DFT results

clean MgO(100), ordered monolayer of the phosphonic acid C4H11O3P (R-PO(OH)2 → RPO3H* + H*, R = butyl, H* on a surface anion) by BEEF-vdW on rev-vdW-DF2 geometries (remark: this kind of calculation missed its lab check; at one density or more, protons moved, so the layer isn't quite the equation's product; at one density or more, the molecules pull a cation off the surface, and may etch it) => coverage Γ of lowest E per molecule (tested at 3.25, 3.79 and 4.55) 4.55 molecules/nm²
hexagonal molybdenum monophosphide in P$\bar{6}$m2, dissolved Fe, Δμ$_i$ ≤ 0 and vacancy E$_f$ ≥ 0 as the only bounds on the rich limits, no limits from other compounds by PBEsol on r2SCAN geometries (remark: the same calculation in r2SCAN missed its lab check; this route is in doubt) => activation energy for P-vacancy-mediated diffusion at equilibrium under Mo-rich conditions, referenced to the most stable site 4.18 eV, activation energy for P-vacancy-mediated diffusion at equilibrium under P-rich conditions, referenced to the most stable site 8.75 eV
Ru(10$\bar{1}$0) slab, initially bare, with H surface coverage of 4.4 atoms per square nanometre, reaction H(g) → H(surface), A = 0.92 nm² per surface cell by rev-vdW-DF2//r2SCAN+rVV10 (remark: r2SCAN+rVV10 missed its lab check; its electronic state is in doubt; r2SCAN+rVV10's magnetism here may be an artefact) => avg. reaction energy, zero to current coverage -2.99 eV
surface reaction Ir(CH$_2$CHCH$_2$)$_3$(ads) → Ir(CH$_2$CHCH$_2$)$_2$(ads) + CH$_2$CHCH$_2$(ads) on Ir(111) at an initial CH$_2$CHCH$_2$ coverage of 1.9 nm⁻², lateral cell area: 1.61 nm² by RPBE//rev-vdW-DF2 (remark: it binds differently on the clean surface; the clean surface's value is doubtful) => change in apparent activation energy relative to the clean surface, both measured from the gas phase 0.28 eV
reaction Zr(N(CH3)2)4(g) + 3 Al(CH3)3(g) → ZrAl3(s) + 4 CH3NCH2(g) + 5/2 C2H6(g) + 4 CH4(g) by optB88-vdW//rev-vdW-DF2 (remark: this method missed its lab check, putting depositions too far uphill) => electronic energy of reaction 1.01 eV, Gibbs reaction energy at 200 °C, all gases at 1 bar each -2.30 eV, Gibbs reaction energy at 300 °C, all gases at 1 bar each -2.96 eV, Gibbs reaction energy at 400 °C, all gases at 1 bar each -3.60 eV
α-cristobalite SiO2(101) with 4.9 single silanols per nm², band of the torsion of OH bonded to Si (one mode per cell) at the reacting site before the step O-HfCl(OH)2* + H2O → O-Hf(OH)3* + HCl (earlier: HfCl4 binds at O-H and loses Cl as HCl, then H2O replaces the grafted group's Cl with OH, releasing HCl (twice)), 1.6 nm² cell by rev-vdW-DF2 (remark: such values missed their lab check in r2SCAN+rVV10) => harmonic frequency 786 cm⁻¹
tetragonal zirconium orthosilicate in I4$_1$/amd, v$_\text{Si}$–P$_\text{Si}$ pair, charge 0, spin 1/2, about Cs symmetry, nucleus: Zr with 8 O at 2.11 to 2.26 Å, 2.15 Å from the atom with the most spin by DD-PBE0 on HSE06 geometries (remark: the isotropic part lacks core polarization) => ⁹¹Zr dipolar hyperfine term T (A∥ = a$_{iso}$ + 2T) -0.41 MHz
gas-phase dissociation WOCl4(py)⁺ → WOCl3(py)⁺ + Cl, py: pyridine by ωB97M-V//ωB97X-D3(BJ) (remark: not checked against measurements) => dissociation energy at 0 K 0.46 eV
aqueous cleavage of the Si-N bond of Si(OPO(OH)2)(OH)2-NHSiH3 (a cluster model of nitride in phosphoric acid) by HF with HCl, associative mechanism, 3 additional explicit waters, preformed etchant complex at 1 mol/L by ωB97M-V/C-PCM//B3LYP-D4 (remark: this method missed its lab check) => ΔG$_{RC}$ relative to isolated reactants (T = 25 °C) -21.2 kJ/mol, free energy of TS1 (Si–F formation with H transfer) relative to the isolated reactants at 25 °C -12.6 kJ/mol, G(adduct intermediate) − G(separated reactants) at 25 °C -57.0 kJ/mol, Gibbs free energy of TS2 (Si–N bond cleavage) relative to the separated reactants at 25 °C -37.2 kJ/mol, Gibbs energy ΔG of the post-reactive complex relative to the reactants at infinite separation (25 °C) -83.3 kJ/mol
theta-Al2O3 in C2/m, vacancy of Al next to interstitial H, charge 0, spin 1, on the Al site with 4 O at a mean 1.77 Å, about C1 symmetry, nucleus: O with 3 Al at 1.80 to 1.94 Å, 3.05 Å from the atom with the most spin by HSE06 => ¹⁷O principal hyperfine coupling constant (smallest in magnitude) 15.8 MHz, ¹⁷O A-tensor eigenvalue of intermediate magnitude 16.5 MHz, oxygen-17 hyperfine interaction tensor eigenvalue farthest from zero -108 MHz, core-polarization contribution to the ¹⁷O isotropic hyperfine coupling constant 35.0 MHz
the aqueous conversion of [Ca(C5H7O2)(OH)(H2O)3] (distorted octahedral, singlet, ligand bound by 2 carbonyl O) to [Ca(C5H7O2)(OH)(H2O)2] (trigonal bipyramidal, singlet, ligand bound by 2 carbonyl O), balanced by liquid water; ligand, in any protonation state: acetylacetonate by ωB97M-V/SMD//B3LYP-D4 with no outer waters (remark: not checked against measurements) => change in standard Gibbs free energy at 25 °C 18.7 kJ/mol
hydroxylated hexagonal La$_2$O$_3$(0001) surface at a coverage of 10.0 OH nm⁻², O atom (bonded to H and C, and to La of the surface; donating an H bond to O) of intact adsorbed hexafluoroacetylacetone (enol), adsorbate coverage of 0.83 per nm² by HSE06 ΔSCF on r2SCAN+rVV10 geometries (remark: its lab check passed, but had no case like this; one of several forms of this termination; the surface is metastable, as it has a lower form; a bond of the surface opens; a little less sure, as it converged slowly) => O 1s binding energy (referenced to the vacuum level of the adsorbate-free surface, calibrated to one measured line) 536.24 eV